Simulation summary

CaBiO₃ in R-3 | SevenNet-l3i5+D3(BJ) (machine-learned potential) | energy of formation -1.9 eV per atom
HfVSi in P-62m | DFT (PBEsol) | energy of formation -0.7 eV per atom
CsMg₂Hg₂As₃ in Pmmm | WC (remark: doubtful: it includes the strain energy of another functional's geometry) | energy of formation -0.4 eV per atom
MnAu₂In in Pmmm | MACE-MPA-0 (machine-learned potential) | energy of formation -0.1 eV per atom
CrMn₃P₄ in Pm | HSE06 hybrid DFT (remark: doubtful: it includes the strain energy of another functional's geometry) | energy of formation -0.1 eV per atom
ZnIn₂ in Fm-3m | PET-OMat-S (machine-learned potential) | energy of formation 0.0 eV per atom
NbCu₂ in Immm | HSE06 hybrid DFT | energy of formation 0.1 eV per atom
CsCN in R3m | PET-OMat-S (machine-learned potential) | energy of formation -0.3 eV per atom [expt.: CsCN (Pm-3m): formation enthalpy -121 kJ/mol (298.15 K)]
BiTaO4 in C2/m | r2SCAN+D3(BJ) | energy of formation -2.1 eV per atom
SrCu4P3 in P4/mmm | PET-OMat-S (machine-learned potential) | energy of formation -0.4 eV per atom
SrY₂Se₄ in P2/m | HSE06 hybrid DFT | energy of formation -2.2 eV per atom
Cu₄Mg₂SiGeS₈ in Amm2 | DFT (PBEsol) | energy of formation -0.7 eV per atom
Ni₅CuGa₄ in P4/mmm | vdW-DF-cx (remark: doubtful: it includes the strain energy of another functional's geometry) | energy of formation -0.3 eV per atom
Ba₅Sb₂OSe in P4/mmm | DFT (PBEsol) | energy of formation -1.6 eV per atom
Zr₄NbN₄ in I4/m | MACE-MPA-0 (machine-learned potential) | energy of formation -1.5 eV per atom
InGeP in P3m1 | RPA@r2SCAN | energy of formation 0.1 eV per atom